DFT results

Compound  System  Functional  Remark  ΔE_rem (minimum over sites found, any ligands supplied by the surface) [eV]
initially unpassivated, dimerized silicon (100) in the buckled p(2×2) structure, after adsorbing 3.4 bromine atoms per nm²  removal of one surface atom as SiBr2(g), surface unit cell of 1.18 nm²  HSE06//r2SCAN+rVV10  not checked against measurements; an upper bound  5.22